Simulation summary

amorphous In-Zn oxide (In:Zn = 2:1), O atom (of those within 4 Å) whose 1s level changes most at an O vacancy (charge +2) by r2SCAN with a full core hole (remark: such values missed their lab check; a learned potential made the glass; some sites aren't minima in HSE06; some sites include a lasting rearrangement of the glass) => ⟨E_onset⟩ of the O K edge (mean of 4 sites coordinated to 3 In, σ_abs = 0.25 Mb, broadening 1 eV, aligned to exp. ZnO peak) 531.07 eV, average O K-edge XAS onset for the 9 atoms with 3 In and 1 Zn nearest neighbors (σ_abs = 0.25 Mb, 1 eV broadening, calibrated against the measured peak of ZnO) 531.35 eV, ⟨E_onset⟩ of the O K edge (mean of 12 sites coordinated to 4 In, σ_abs = 0.25 Mb, broadening 1 eV, aligned to exp. ZnO peak) 531.22 eV, spectral center of mass of the oxygen K-edge XAS within 528–548 eV, after 1 eV broadening and alignment to the measured ZnO peak, mean over 35 sites 538.20 eV, O K-edge absorption centroid (528–548 eV, 1 eV broadening, calibrated to the measured ZnO peak, minimum over 35 sites) 537.82 eV, centre of gravity of the oxygen K-edge X-ray absorption from 528 to 548 eV, with 1 eV broadening and the energy scale set by the measured ZnO peak, largest of 35 site values 538.51 eV
amorphous 4:2:3 indium-gallium-zinc oxide, O atom (neighbours Ga at 1.88 Å (which has 5 O), In at 2.08 Å (6 O), In at 2.22 Å (6 O)), quenched sample no. 5, free of defects, convolved with a 1 eV broadening function, energies calibrated on the observed peak of ZnO by r2SCAN with a full core hole (remark: such values missed their lab check; a learned potential made the glass) => O K-edge absorption onset at a cross section of 0.25 Mb 531.55 eV, intensity-weighted mean energy of the O K-edge absorption (528–548 eV) 538.34 eV, energy of the 1st of 3 peaks in the oxygen K-edge X-ray absorption spectrum 533.5 eV, energy position of oxygen K-edge XANES peak 2 of 3 538.7 eV, energy of the 3rd of 3 absorption maxima at the oxygen K edge 542.8 eV
amorphous 1:1:2 indium-gallium-zinc oxide, O atom (neighbours Ga at 1.86 Å (which has 4 O), Zn at 1.94 Å (4 O), Zn at 2.01 Å (4 O), In at 2.32 Å (6 O)), quenched sample no. 7, free of defects, convolved with a 1 eV broadening function, energies calibrated on the observed peak of ZnO by LAK with a full core hole on r2SCAN geometries (remark: such values missed their lab check; a learned potential made the glass) => O K-edge absorption onset at a cross section of 0.25 Mb 532.75 eV, intensity-weighted mean energy of the O K-edge absorption (528–548 eV) 538.45 eV, energy of the 1st of 2 peaks in the oxygen K-edge X-ray absorption spectrum 534.6 eV, energy position of oxygen K-edge XANES peak 2 of 2 537.4 eV
amorphous InGaZnO4 of low density (5.53 g/cm³), mean spectrum of 8 random O atoms, defect-free, quenched sample 6, 1 eV broadening, energy scale calibrated to ZnO's measured peak by r2SCAN with a full core hole (remark: such values missed their lab check; a learned potential made the glass) => O K-edge absorption onset at a cross section of 0.25 Mb 532.15 eV, intensity-weighted mean energy of the O K-edge absorption (528–548 eV) 538.64 eV, oxygen K-shell absorption peak energy Ep (only peak) 535.3 eV
non-crystalline In-Zn oxide of metal composition In:Zn = 1:5, O atom (neighbours Zn at 1.94 Å (which has 4 O), Zn at 2.00 Å (4 O), Zn at 2.09 Å (5 O), In at 2.17 Å (5 O)), quenched sample no. 2, free of defects, convolved with a 1 eV broadening function, energies calibrated on the observed peak of ZnO by LAK with a full core hole on r2SCAN geometries (remark: such values missed their lab check; a learned potential made the glass) => O K-edge absorption onset at a cross section of 0.25 Mb 531.51 eV, intensity-weighted mean energy of the O K-edge absorption (528–548 eV) 538.69 eV, energy of the 1st of 4 peaks in the oxygen K-edge X-ray absorption spectrum 532.9 eV, energy position of oxygen K-edge XANES peak 2 of 4 537.3 eV, energy of the 3rd of 4 absorption maxima at the oxygen K edge 541.3 eV, E_peak (O K-edge XAS, peak 4 of 4) 543.2 eV
non-crystalline Ga-Zn oxide of metal composition Ga:Zn = 1:5, O atom (neighbours Zn at 1.87 Å (which has 4 O), Zn at 1.91 Å (4 O), Zn at 1.93 Å (4 O)), quenched sample no. 2, free of defects, convolved with a 1 eV broadening function, energies calibrated on the observed peak of ZnO by r2SCAN with a full core hole (remark: such values missed their lab check; a learned potential made the glass) => O K-edge absorption onset at a cross section of 0.25 Mb 531.59 eV, intensity-weighted mean energy of the O K-edge absorption (528–548 eV) 538.52 eV, energy of the 1st of 3 peaks in the oxygen K-edge X-ray absorption spectrum 533.3 eV, energy position of oxygen K-edge XANES peak 2 of 3 536.4 eV, energy of the 3rd of 3 absorption maxima at the oxygen K edge 544.8 eV
non-crystalline In-Zn oxide of metal composition In:Zn = 5:1, O atom (neighbours Zn at 1.99 Å (which has 4 O), In at 2.11 Å (6 O), In at 2.12 Å (5 O); 3.23 Å from the defect) at an O vacancy (charge 0; the missing O was bonded to 3 In and 1 Zn; nearest metals In at 2.0 Å, In at 2.2 Å, In at 2.5 Å, Zn at 3.3 Å and In at 3.5 Å), 1 eV smearing, energy calibration from the experimental ZnO peak position by LAK with a full core hole on r2SCAN geometries (remark: such values missed their lab check; a learned potential made the glass; it may ionize in a larger cell) => O K-edge absorption onset at a cross section of 0.25 Mb 531.07 eV, intensity-weighted mean energy of the O K-edge absorption (528–548 eV) 538.33 eV, energy of the 1st of 4 peaks in the oxygen K-edge X-ray absorption spectrum 532.7 eV, energy position of oxygen K-edge XANES peak 2 of 4 538.5 eV, energy of the 3rd of 4 absorption maxima at the oxygen K edge 542.4 eV, E_peak (O K-edge XAS, peak 4 of 4) 544.8 eV
non-crystalline In-Zn oxide of metal composition In:Zn = 1:2, O atom (of a hydroxyl; neighbours In at 2.22 Å (which has 6 O), In at 2.26 Å (6 O), Zn at 2.29 Å (5 O); H at 0.973 Å; 0.97 Å from the defect) at interstitial H (charge +1; as a hydroxyl; nearest metals Zn at 2.3 Å, Zn at 2.5 Å, In at 2.7 Å, In at 2.7 Å and In at 2.7 Å), 1 eV smearing, energy calibration from the experimental ZnO peak position by r2SCAN with a full core hole (remark: such values missed their lab check; a learned potential made the glass) => O K-edge absorption onset at a cross section of 0.25 Mb 533.13 eV, intensity-weighted mean energy of the O K-edge absorption (528–548 eV) 539.25 eV, energy of the 1st of 3 peaks in the oxygen K-edge X-ray absorption spectrum 535.5 eV, energy position of oxygen K-edge XANES peak 2 of 3 539.1 eV, energy of the 3rd of 3 absorption maxima at the oxygen K edge 544.4 eV
non-crystalline In-Zn oxide of metal composition In:Zn = 1:3, O atom (neighbours Zn at 1.90 Å (which has 4 O), Zn at 1.92 Å (4 O), Zn at 2.01 Å (4 O), Zn at 2.06 Å (5 O)), quenched sample no. 5, free of defects, convolved with a 1 eV broadening function, energies calibrated on the observed peak of ZnO by r2SCAN with a full core hole (remark: such values missed their lab check; a learned potential made the glass) => O K-edge absorption onset at a cross section of 0.25 Mb 532.03 eV, intensity-weighted mean energy of the O K-edge absorption (528–548 eV) 538.96 eV, energy of the 1st of 3 peaks in the oxygen K-edge X-ray absorption spectrum 534.4 eV, energy position of oxygen K-edge XANES peak 2 of 3 542.1 eV, energy of the 3rd of 3 absorption maxima at the oxygen K edge 544.6 eV
amorphous 2:1:3 indium-gallium-zinc oxide, O atom (neighbours Zn at 1.85 Å (which has 3 O), Zn at 1.93 Å (4 O), In at 2.07 Å (5 O); 3.37 Å from the defect) at an O vacancy (charge +2; the missing O was bonded to 1 Ga and 3 Zn; nearest metals Zn at 2.3 Å, Zn at 2.4 Å, Zn at 2.6 Å, Ga at 3.0 Å and Zn at 3.4 Å), 1 eV smearing, energy calibration from the experimental ZnO peak position by r2SCAN with a full core hole (remark: such values missed their lab check; a learned potential made the glass) => O K-edge absorption onset at a cross section of 0.25 Mb 531.71 eV, intensity-weighted mean energy of the O K-edge absorption (528–548 eV) 538.31 eV, energy of the 1st of 4 peaks in the oxygen K-edge X-ray absorption spectrum 532.9 eV, energy position of oxygen K-edge XANES peak 2 of 4 534.7 eV, energy of the 3rd of 4 absorption maxima at the oxygen K edge 537.4 eV, E_peak (O K-edge XAS, peak 4 of 4) 541.4 eV
amorphous 2:3:1 indium-gallium-zinc oxide, random O atom, non-defective by r2SCAN with a full core hole (remark: such values missed their lab check; a learned potential made the glass) => O K-edge onset for O bonded to 1 In + 1 Ga + 1 Zn (σ = 0.25 Mb, 1 eV broadening, calibrated to expt. ZnO peak, avg. of 3 sites) 532.18 eV, spectral center of mass of the oxygen K-edge XAS within 528–548 eV, after 1 eV broadening and alignment to the measured ZnO peak, mean over 64 sites 538.57 eV, O K-edge absorption centroid (528–548 eV, 1 eV broadening, calibrated to the measured ZnO peak, minimum over 64 sites) 538.12 eV, centre of gravity of the oxygen K-edge X-ray absorption from 528 to 548 eV, with 1 eV broadening and the energy scale set by the measured ZnO peak, largest of 64 site values 539.11 eV, site-to-site variation (1σ) in the O K-edge XAS centroid energy across 64 sites 0.21 eV, O K-edge XAS centroid (528–548 eV, 1 eV broadening, calibrated to the measured ZnO peak), averaged over the 7 sites bonded to 2 Ga and 1 Zn 538.69 eV
non-crystalline In-Ga oxide of metal composition In:Ga = 2:1, O atom (neighbours Ga at 1.82 Å (which has 4 O), Ga at 1.94 Å (5 O), In at 2.16 Å (6 O)), quenched sample no. 5, free of defects, convolved with a 1 eV broadening function, energies calibrated on the observed peak of ZnO by r2SCAN with a full core hole (remark: such values missed their lab check; a learned potential made the glass) => O K-edge absorption onset at a cross section of 0.25 Mb 532.26 eV, intensity-weighted mean energy of the O K-edge absorption (528–548 eV) 538.75 eV, energy of the 1st of 3 peaks in the oxygen K-edge X-ray absorption spectrum 534.5 eV, energy position of oxygen K-edge XANES peak 2 of 3 538.2 eV, energy of the 3rd of 3 absorption maxima at the oxygen K edge 546.3 eV
amorphous 4:1:1 indium-gallium-zinc oxide, O atom (neighbours Ga at 1.85 Å (which has 4 O), Zn at 1.92 Å (5 O), In at 2.17 Å (6 O)), quenched sample no. 6, free of defects, convolved with a 1 eV broadening function, energies calibrated on the observed peak of ZnO by LAK with a full core hole on r2SCAN geometries (remark: such values missed their lab check; a learned potential made the glass) => O K-edge absorption onset at a cross section of 0.25 Mb 532.21 eV, intensity-weighted mean energy of the O K-edge absorption (528–548 eV) 538.47 eV, energy of the 1st of 3 peaks in the oxygen K-edge X-ray absorption spectrum 534.6 eV, energy position of oxygen K-edge XANES peak 2 of 3 537.7 eV, energy of the 3rd of 3 absorption maxima at the oxygen K edge 545.0 eV
amorphous 1:4:1 indium-gallium-zinc oxide, O atom (neighbours Ga at 1.92 Å (which has 6 O), Ga at 2.04 Å (5 O), In at 2.12 Å (6 O), In at 2.28 Å (6 O)), quenched sample no. 8, free of defects, convolved with a 1 eV broadening function, energies calibrated on the observed peak of ZnO by r2SCAN with half a core hole (remark: such values missed their lab check; a learned potential made the glass) => O K-edge absorption onset at a cross section of 0.25 Mb 532.51 eV, intensity-weighted mean energy of the O K-edge absorption (528–548 eV) 539.15 eV, energy of the 1st of 2 peaks in the oxygen K-edge X-ray absorption spectrum 534.3 eV, energy position of oxygen K-edge XANES peak 2 of 2 540.6 eV
amorphous In-Ga-Zn oxide (In:Ga:Zn = 10:1:1), O atom (neighbours Ga at 1.99 Å (which has 5 O), In at 2.10 Å (5 O), In at 2.16 Å (5 O), In at 2.48 Å (6 O)), defect-free, quenched sample 6, 1 eV broadening, energy scale calibrated to ZnO's measured peak by LAK with a full core hole on r2SCAN geometries (remark: such values missed their lab check; a learned potential made the glass) => O K-edge absorption onset at a cross section of 0.25 Mb 532.08 eV, intensity-weighted mean energy of the O K-edge absorption (528–548 eV) 538.20 eV, energy of the 1st of 2 peaks in the oxygen K-edge X-ray absorption spectrum 534.1 eV, energy position of oxygen K-edge XANES peak 2 of 2 540.4 eV
amorphous In-Ga-Zn oxide (In:Ga:Zn = 1:2:1), O atom (neighbours Ga at 2.00 Å (which has 6 O), Zn at 2.02 Å (4 O), In at 2.19 Å (6 O), In at 2.19 Å (5 O)), defect-free, quenched sample 8, 1 eV broadening, energy scale calibrated to ZnO's measured peak by r2SCAN with half a core hole (remark: such values missed their lab check; a learned potential made the glass) => O K-edge absorption onset at a cross section of 0.25 Mb 532.00 eV, intensity-weighted mean energy of the O K-edge absorption (528–548 eV) 538.69 eV, energy of the 1st of 4 peaks in the oxygen K-edge X-ray absorption spectrum 535.3 eV, energy position of oxygen K-edge XANES peak 2 of 4 538.2 eV, energy of the 3rd of 4 absorption maxima at the oxygen K edge 540.1 eV, E_peak (O K-edge XAS, peak 4 of 4) 545.7 eV